Computed values

dissociation of adsorbed RuO₃ into adsorbed RuO₂ and adsorbed O on the Ru/Si-terminated (110) surface of CsCl-type RuSi by harmonic transition-state theory on RPBE//rev-vdW-DF2 (remark: the surface itself rearranges; only an estimate, as no saddle converged; a reactant or product has no intact minimum) -> log10 kb (s⁻¹ per site, unit coverages) at 300 °C 5.6
B32 LiCd, r2SCAN structure by DFT (r2SCAN) -> areal ballistic conductance for transport normal to the (001) plane 0.748 ×10¹⁵ S/m², areal ballistic conductance for transport normal to the (110) plane 0.725 ×10¹⁵ S/m², areal ballistic conductance for transport normal to the (111) plane 0.751 ×10¹⁵ S/m²
gas-phase ion-pair formation e⁻ + In(C5Me5)Me2 → InMe2⁺ + C5Me5⁻ + e⁻ by ωB97M-V//ωB97X-D3(BJ) (remark: not checked against measurements) -> thermodynamic energy threshold E_thr at 0 K 6.85 eV
the gas-phase dissociation YF3⁻ → YF2 + F⁻ by ωB97M-V//ωB97X-D3(BJ) (remark: not checked against measurements) -> E_diss at 0 K 4.28 eV
rutile titania, O monovacancy, charge +1, spin 1/2, about Cs symmetry, nucleus: O with 3 Ti at 1.87 to 2.00 Å, 2.0 Å from the atom with the most spin by r2SCAN on HSE06 geometries (remark: the defect's images may have set the spin's place; its structure isn't quite that of the measured centre; in a test radical the isotropic part was over 25% off the all-electron value) -> ¹⁷O isotropic hyperfine coupling constant 4.86 MHz, electron–nuclear dipolar coupling constant T for ¹⁷O (A∥ = A_iso + 2T) -2.56 MHz
Al₂O₃-covered, indium-terminated InAs(001), mean line of the regular Al atoms inside the amorphous Al2O3 in a stack by r2SCAN ΔSCF on HSE06 geometries (remark: one small model of the interface) -> Al 2p binding energy relative to the InAs VBM, calibrated to one measured peak 74.21 eV
β-Si₃N₄(0001) covered with NH₂ (6.0 nm⁻²) and NH (6.0 nm⁻²), band of the bend of NH bonded to two Si (the 2nd highest in wavenumber of 4 such; one mode per cell) at the reacting site before the step N-HfCl3* + NH3 → N-HfCl2(NH2)* + HCl (earlier: HfCl4 binds at N-H and loses Cl as HCl), 1.5 nm² cell by rev-vdW-DF2 (remark: not checked against measurements) -> per-cell infrared absorption intensity for light polarized normal to the surface 4.4 km/mol
InGaZnO₄ (indium gallium zinc oxide) (space group P2/m), Zn-on-Ga antisite complexed with a Si-for-Ga substitution, Ga and Zn ordered in rows, charge +1, spin 1/2, about C1 symmetry, nucleus: In with 6 O at 2.16 to 2.23 Å, 4.63 Å from the atom with the most spin by PBEsol on HSE06 geometries (remark: the isotropic part lacks core polarization) -> isotropic hyperfine coupling constant a_iso for ¹¹⁵In -24.9 MHz, axial component of the ¹¹⁵In hyperfine tensor, (A∥ − a_iso)/2 0.59 MHz
TiBe (space group Pm-3m), r2SCAN structure by HSE06 + Boltzmann transport with a constant mean free path (remark: not checked against measurements; it may really have a gap in this method) -> three-axis average of the transverse orbital MR at a field-mean free path product of 100 T nm 1.8 %, three-axis average of the transverse orbital MR at a field-mean free path product of 1000 T nm 90 %, ordinary (orbital) longitudinal magnetoresistance averaged over three axes at a field–mean-free-path product of 100 T nm 1.1 %, ordinary (orbital) longitudinal magnetoresistance averaged over three axes at a field–mean-free-path product of 1000 T nm 25 %
bixbyite In2O3 (space group Ia-3), P on In's site, C2-symmetric In site, charge +2 by DFT-PBEsol -> on-site force constant of P along the softest direction 40.7 eV/Å², on-site force constant of P along the intermediate principal axis 44.4 eV/Å², on-site spring constant k_max of phosphorus in the direction of greatest stiffness 56.2 eV/Å²
1T-HfTe2 (space group P-3m1), r2SCAN structure by DFT-PBEsol (remark: without dispersion, so weakly bound layers or chains may lie too far apart; it has a gap, or nearly one, in some functional, so may be no metal; the lattice has imaginary phonons at 295 K in one or more functionals) -> average carrier speed at the Fermi level 4.64 ×10⁵ m/s
amorphous indium gallium zinc oxide with an atomic ratio of In:Ga:Zn = 10:1:1, In atom (bonded to 5 O; 2.71 Å from the defect) at interstitial H (charge -1; as a hydroxyl; nearest metals In at 2.6 Å, In at 2.7 Å, In at 2.7 Å, In at 2.8 Å and In at 2.9 Å) by DFT (r2SCAN) (remark: not checked against measurements; a learned potential made the glass; it may ionize in a larger cell; metals trap two of the electrons, and in HSE06 such forms are almost never as stable as charge +1; without the cell's charged background, about 0.2 eV higher per unit of positive charge; with the core hole its sign may differ) -> initial-state In 1s binding energy relative to the average for indium in the defect-free film 0.42 eV, ΔEB(In 1s, initial state) with respect to the same site in the defect-free cell 0.60 eV
fragmentation of adsorbed SiFN(CH₃)₂ into N(CH₃)₂ and SiF adspecies on Si-terminated t-WSi₂(112) by harmonic transition-state theory on optB88-vdW//rev-vdW-DF2 (remark: the same calculation in rev-vdW-DF2 missed its lab check on barriers; the surface itself rearranges) -> log₁₀ of the forward rate constant kf (s⁻¹) at 200 °C 11.7, log₁₀ of the forward rate constant kf (s⁻¹) at 300 °C 12.0, log₁₀ of the forward rate constant kf (s⁻¹) at 400 °C 12.2, log10 kb (s⁻¹ per site, unit coverages) at 300 °C 10.7
GaN(0001), with OH on three in four of the top Ga atoms and H2O on the rest, band of the Ga-O stretch of OH bonded to Ga (mixed with the torsion of OH bonded to Ga; motion of the slab's own bonds; 10 modes per cell), 1.0 nm² cell by r2SCAN+rVV10 (remark: the slab has an unscreened polarization field) -> mean length of the bonds involved in the stretch 1.849 Å, bond-projected interatomic force constant in Cartesian coordinates 14.4 eV/Å², weight of the assigned motion in the band 71 %
F-terminated wurtzite ZnO(101̄0) with 11.9 F/nm², reaction Zn* + F* + CH3COOH(g) → Zn(CH3COO)* + HF(g) at a top Zn atom (originally bonded to 4 F and 1 O), 1.34 nm² cell by ωB97M-V//r2SCAN+rVV10 (remark: not checked against measurements; the surface is metastable, as it has a lower form) -> energy of reaction for ligand uptake -0.43 eV
diamond (carbon), substitutional Al, charge -1, no free-carrier scattering, 1e20 defects/cm³ by PBEsol (partly with r2SCAN force constants) + T-matrix and Boltzmann transport (remark: the same calculation in r2SCAN missed its lab check on dopants that give free carriers) -> average phonon-defect scattering rate at 4 THz due to force-constant changes only 0.20 ns⁻¹, average phonon-defect scattering rate at 6 THz due to force-constant changes only 1.1 ns⁻¹, average phonon-defect scattering rate at 8 THz due to force-constant changes only 3.9 ns⁻¹, average phonon-defect scattering rate at 12 THz due to force-constant changes only 36 ns⁻¹, average phonon-defect scattering rate at 16 THz due to force-constant changes only 200 ns⁻¹, average phonon-defect scattering rate at 24 THz due to force-constant changes only 84 ns⁻¹